crystal & system & theory & remark & result \\
\hline
F interstitial at the coincidence-site-lattice interface between B20 CoSi(001) and Ti-terminated TiN(111) & area per solute 1.15 nm², supercell with 6:15 surface cells, rotation angle 0°, in-plane strains in TiN of 1.5% and -2.4% & RPBE & the same calculation in r2SCAN missed its lab check; an idealized interface, with no sites tried inside the TiN; the interface was relaxed in a higher electronic state; the conductor would break within itself first & Rice-Wang change in the work of separation per solute atom (negative if embrittling) (solute on the CoSi fracture surface) -1.91 eV \\
gas-phase dissociative electron attachment e⁻ + MgMe → Mg + CH3⁻ & - & r2SCAN-D4//ωB97X-D3(BJ) & not checked against measurements & thermochemical threshold energy at 0 K 1.28 eV \\